Computed values

K$_2$SrCdP$_2$ (Pmc2$_1$) by r2SCAN-L -> change of ¹¹³Cd's shielding with volume 10.45 ppm per %, largest ¹¹³Cd shielding span 414 ppm